Crystal, Symmetry, System, Theory, Remark, Result
HfO2, Pca21, "N on O's site next to Sc on Hf's site, in its lowest form at each charge", DFT (r2SCAN), not checked against measurements, "charge-state +2 relaxation volume, Fermi level pinned to the valence band edge 3.8 Å³; relaxation volume in charge state +2 with the Fermi level at the conduction band minimum 7.4 Å³; rate of change of the formation energy with equibiaxial tensile strain in (001), charge +2, Fermi level at the top of the valence band -77 meV/%; formation energy strain slope, uniaxial tension ∥ [100], q = +2, E_F − E_VBM = 0 0 meV/%"
quartz (silica), P3₂21, "missing O atom neighboring Zr replacing Si, most stable geometry for each charge state", hybrid DFT (HSE06), not checked against measurements, "V_rel (q = 0) 18.2 Å³; biaxial strain coefficient of the formation energy, (001) plane, tensile strain positive, charge state q = 0 -67 meV/%; rate of change of the formation energy with uniaxial-stress tensile strain along [100], q = 0, lowest value over orientations -66 meV/%; maximum ∂E_form/∂ε over orientations, uniaxial tension along [100] with lateral relaxation, charge state 0 3 meV/%"
diamond cubic silicon, Fd3̄m, "substitutional Pt atom neighboring a substitutional B atom, most stable geometry for each charge state", hybrid DFT (HSE06), -, "V_rel (q = 0) -20.6 Å³; biaxial strain coefficient of the formation energy, (001) plane, tensile strain positive, charge state q = 0 158 meV/%; rate of change of the formation energy with uniaxial-stress tensile strain along [110], q = 0, lowest value over orientations 46 meV/%; maximum ∂E_form/∂ε over orientations, uniaxial tension along [110] with lateral relaxation, charge state 0 102 meV/%"
rutile SnO2, P42/mnm, "N on O's site next to Sb on Sn's site, in its lowest form at each charge", DD-r2SCAN, not checked against measurements, "V_rel (q = 0) -0.5 Å³; biaxial strain coefficient of the formation energy, (001) plane, tensile strain positive, charge state q = 0 5 meV/%; formation energy change per unit tensile strain under [100] uniaxial stress, defect charge 0 1 meV/%"
zinc-blende gallium arsenide, -, "Si replacing As neighboring Si replacing As, most stable geometry for each charge state", hybrid DFT (HSE06), -, "charge-state -1 relaxation volume, Fermi level pinned to the valence band edge -1.4 Å³; relaxation volume in charge state -1 with the Fermi level at the conduction band minimum -20.2 Å³; biaxial strain coefficient of the defect formation energy ((001) plane, tensile positive), lowest value over all orientations, charge state -1, Fermi energy at the valence-band edge -10 meV/%; maximum dE_f/dε over defect orientations for biaxial tensile strain in the (001) plane, q = -1, E_F at the VBM 43 meV/%; dE_f/dε for uniaxial stress ∥ [110] (ε > 0 in tension, q = -1, E_F = E_VBM, min. over orientations) -14 meV/%; strain coefficient of the formation energy (tension positive) for uniaxial loading along [110] with free lateral relaxation, most positive over orientations, charge -1, Fermi level at E_V 56 meV/%"
diamond (carbon), -, "interstitial C neighboring a substitutional B atom, most stable geometry for each charge state", hybrid DFT (HSE06), -, "V_rel (q = 0) 11.3 Å³; minimum dE_f/dε over defect orientations for biaxial tensile strain in the (001) plane, charge state 0 -724 meV/%; maximum dE_f/dε over defect orientations for biaxial tensile strain in the (001) plane, charge state 0 -338 meV/%; rate of change of the formation energy with uniaxial-stress tensile strain along [110], q = 0, lowest value over orientations -502 meV/%; maximum ∂E_form/∂ε over orientations, uniaxial tension along [110] with lateral relaxation, charge state 0 -148 meV/%"
theta-alumina, -, "He at an interstitial site, lowest-energy state along the hop path", hybrid DFT (HSE06), not checked against measurements, V_rel (q = 0) 4.5 Å³
wurtzite ZnO, P63mc, "In on Zn's site next to N on O's site, in its lowest form at each charge", DD-r2SCAN, not checked against measurements, "charge-state +1 relaxation volume, Fermi level pinned to the valence band edge 9.8 Å³; relaxation volume in charge state +1 with the Fermi level at the conduction band minimum 12.3 Å³; rate of change of the formation energy with equibiaxial tensile strain in (001), charge +1, Fermi level at the top of the valence band -166 meV/%; dE_f/dε for uniaxial stress ∥ [100] (ε > 0 in tension, q = +1, E_F = E_VBM, min. over orientations) -50 meV/%; strain coefficient of the formation energy (tension positive) for uniaxial loading along [100] with free lateral relaxation, most positive over orientations, charge +1, Fermi level at E_V -43 meV/%"
ZB indium phosphide, -, "C at an interstitial site, lowest-energy state along the hop path", DFT-PBEsol, a rival form or path lies close; the same calculation in r2SCAN missed its lab check, "charge-state +2 relaxation volume, Fermi level pinned to the valence band edge 21.0 Å³; relaxation volume in charge state +2 with the Fermi level at the conduction band minimum 46.7 Å³"
cubic Al₂Lu, Fd3̄m, missing Lu atom neighboring C at an interstitial site, DFT (r2SCAN), a host atom left its site as it relaxed, relaxation volume V_rel calculated with a supercell of 192 lattice sites 2.1 Å³; minimum interatomic distance between the defect atom and Al 2.07 Å; C–vacancy-centre distance 1.71 Å
beta-gallium oxide, -, "Zr replacing Ga neighboring Ca replacing Ga, most stable geometry for each charge state", DFT (r2SCAN), not checked against measurements, "V_rel (q = 0) 21.0 Å³; biaxial strain coefficient of the formation energy, (001) plane, tensile strain positive, charge state q = 0 -345 meV/%; formation energy change per unit tensile strain under [100] uniaxial stress, defect charge 0 -74 meV/%"
4H-SiC, P63mc, "Sc on Si's site next to interstitial O, in its lowest form at each charge", DFT (r2SCAN), the spin is unsure; not checked against measurements, "charge-state +1 relaxation volume, Fermi level pinned to the valence band edge 18.0 Å³; relaxation volume in charge state +1 with the Fermi level at the conduction band minimum 18.3 Å³; rate of change of the formation energy with equibiaxial tensile strain in (001), charge +1, Fermi level at the top of the valence band -695 meV/%; dE_f/dε for uniaxial stress ∥ [100] (ε > 0 in tension, q = +1, E_F = E_VBM, min. over orientations) -325 meV/%; strain coefficient of the formation energy (tension positive) for uniaxial loading along [100] with free lateral relaxation, most positive over orientations, charge +1, Fermi level at E_V -184 meV/%"